La$_2$Mg$_5$Ag$_3$ (space group Cmc2$_1$) was studied in r2SCAN+rVV10, where its magnetic moment per atom equals 0.00 μB per atom.
ordered Cu$_3$Ta$_{0.875}$Nb$_{0.125}$Se$_4$ (space group P$\bar{4}$3m) was studied in r2SCANh, where its magnetic moment per atom equals 0.00 μB per atom.
double perovskite Ba2YBiO6 (space group Fm-3m) was studied in DFT (r2SCAN), where its magnetic moment per atom equals 0.00 μB per atom.
Sr8Cu16O15Se (space group Fmm2) was studied in hybrid DFT (HSE06), where its magnetic moment per atom equals 0.00 μB per atom.
LiLa2MoO6 (space group P21/c) was studied in r2SCAN+U, where its magnetic moment per atom equals 0.10 μB per atom.
Within r2SCAN+rVV10, La$_2$Sc$_3$Ga$_4$ (space group P2$_1$/c) is found to have a magnetic moment per atom of 0.00 μB per atom.
ThHf$_2$N$_4$ (space group Pnma) was studied in DFT (r2SCAN), where its magnetic moment per atom equals 0.00 μB per atom.
Zn2SnS4 (space group I-42m) was studied in r2SCAN+rVV10, where its magnetic moment per atom equals 0.00 μB per atom.
Within r2SCAN+rVV10, CTe2 (space group I-42d) is found to have a magnetic moment per atom of 0.00 μB per atom.
MgCd$_2$Se$_3$ (space group Cmc2$_1$) was studied in r2SCAN+rVV10, where its magnetic moment per atom equals 0.00 μB per atom.
Within r2SCAN+rVV10, CoAl$_5$ (space group I4/mcm) is found to have a magnetic moment per atom of 0.00 μB per atom.
CoIn$_4$ (space group P4/mmm) was studied in DFT (r2SCAN), where its magnetic moment per atom equals 0.00 μB per atom.
perovskite SmNiO$_3$ (space group Pnma) was studied in DFT (r2SCAN) (remark: 4f moments left out), where its magnetic moment per atom equals 0.20 μB per atom.
Sr$_3$Ta$_2$O$_8$ (space group I4$_1$/a) was studied in hybrid DFT (HSE06), where its magnetic moment per atom equals 0.00 μB per atom.
Within r2SCAN+rVV10, LuMgCrS4 (space group Imma) is found to have a magnetic moment per atom of 0.00 μB per atom.
ZnAlSbTe (space group P3m1) was studied in HSE06+D3, where its magnetic moment per atom equals 0.00 μB per atom.
Mg$_8$Pd (space group I4/mmm) was studied in r2SCAN+rVV10, where its magnetic moment per atom equals 0.00 μB per atom.
Within HSE06+D3, BaSn$_2$Br$_6$ (space group P2$_1$/c) is found to have a magnetic moment per atom of 0.00 μB per atom.
Within DFT (r2SCAN), MgCr$_2$S$_4$ (space group C2/m) is found to have a magnetic moment per atom of 0.00 μB per atom.
low-cristobalite GaPO$_4$ was studied in SCAN, where its magnetic moment per atom equals 0.00 μB per atom.
Dy$_2$Mn$_3$Si$_5$ (space group P4/mnc) was studied in DFT (r2SCAN) (remark: 4f moments left out; the magnetic order is undecided), where its magnetic moment per atom equals 0.17 μB per atom.
Within DFT (r2SCAN), Y$_3$Ni$_3$Cu (space group Cmcm) is found to have a magnetic moment per atom of 0.00 μB per atom.
Sr$_2$PdO$_3$ (space group Immm) was studied in r2SCAN+rVV10, where its magnetic moment per atom equals 0.00 μB per atom.
Within DFT (r2SCAN), LiY$_3$Ga$_2$ (space group P4/mmm) is found to have a magnetic moment per atom of 0.00 μB per atom.